DFT results

Crystal, Space group, Theory, Result
ZrTaC2, R-3m, isotropic Eliashberg theory in r²SCAN, superconducting critical temperature T_c from the isotropic Eliashberg equations 4.2 K
Ba2TeI2, R-3m, r²SCAN+rVV10, atomic volume 47.8 Å3/atom